Calculated properties

Compound	Symmetry	System	Functional	Remark	Result	measured
WRe2S5Te	Cm	-	rVV10	-	average DOS within approximately ±0.2 eV of the Fermi level 0.355 states/eV per atom	-
MgPtO3	Cmcm	-	GGA-PBEsol	-	formation energy per atom -1.5 eV atom⁻¹	-
CdSnAsSb	R3m, no. 160	-	GGA-PBEsol	-	cell volume per atom 31 Å³/atom	-
CdZn4Se2Te3	R3m, no. 160	-	GGA-PBEsol	-	harmonic mean of the directional hole effective masses 0.176 mₑ	-
Sr2MgAl2In	Cm, no. 8	-	MACE-MPA-0 (machine-learned potential)	-	K_0 36 GPa	-
Ba2SrCaS4	P2/m, no. 10	+2.25% uniaxial strain along [100]	GGA-PBEsol	-	lowest zone-center optical phonon frequency (negative if imaginary) 67.83 cm^-1	-
Sc3Co	P63/mmc	on the lattice of Sc3Sn	GGA-PBEsol	-	total magnetic moment per atom 0.0 μB/atom	-
Ga2S2Te	Cc, no. 9	-	LDA	-	K_0 34 GPa	-
SrAg2Ge2	I4/mmm, no. 139	-	HSE	-	theoretical band gap 0.0 eV	-
ScY4N5	I4/m	-	r²SCAN	-	cell volume per atom 14 Å³/atom	-
MgSe	R3m	+3% uniaxial strain along [1-100], other dimensions held	HSE	-	theoretical lowest direct bandgap 3.433 eV	unstrained MgSe (zinc blende, F-43m): band gap 4.05 eV (300 K)
antiperovskite Sr3SnO	Pm-3m, no. 221	-	r²SCAN	-	K_0 49 GPa	-
VMo3	Fm-3m, no. 225	-	r²SCAN	-	cell volume per atom 15 Å³/atom	-
MgZnSnO4	Imma, no. 74	-	HSE	-	theoretical band gap 3.9 eV	-
ScHfRu2	Immm	-	optB86b-vdW	-	average DOS within approximately ±0.4 eV of the Fermi level 0.548 states/eV per atom	-
Ba4SeTe3	Pmmm, no. 47	at 1.5 GPa	HISS+SOC	-	theoretical lowest direct bandgap 2.232 eV	-
TiO3	Cmcm, no. 63	-	r2SCAN+D3(BJ)	-	theoretical lowest direct bandgap 2.700 eV	-
MgTe	R-3m	+2% uniaxial strain along [11-20]	HSE06+D3	-	lowest zone-center optical phonon frequency (negative if imaginary) 60.30 cm^-1	-
WP2	Immm	-	r²SCAN	-	average DOS within approximately ±0.2 eV of the Fermi level 0.432 states/eV per atom; ħω_p (directional average) 4.018 eV; (ρλ)_avg over directions 15.35 10⁻¹⁶ Ω m²	-
wurtzite SiGe	-	+1.2% biaxial strain in the (0001) plane	HSE	-	theoretical band gap 0.9 eV	Si0.5Ge0.5 (alloy, amorphous): optical gap 1.45 eV (film, hydrogenated a-Si,Ge:H, about 50 at.% Ge, glow discharge, Tauc plot)
Pb2Sn2Se2TeS	Cm	+1.6% uniaxial strain along [010], other dimensions held	r2SCAN0	-	theoretical lowest direct bandgap 1.538 eV; total energy per atom referenced to zero strain 1.833 meV/atom; axial stress under uniaxial loading (tensile positive) 1.222 GPa	-
Ba4ZnCdAs4	Cm, no. 8	-	rev-vdW-DF2	-	theoretical lowest direct bandgap 0.350 eV	-
Lu2MoO6	I-42m	-	r2SCAN+rVV10	doubtful	harmonic mean of the directional hole effective masses 2.107 mₑ	-
ScSn	Cmcm, no. 63	-	HISS	-	lowest zone-center optical phonon frequency (negative if imaginary) 72.94 cm^-1	-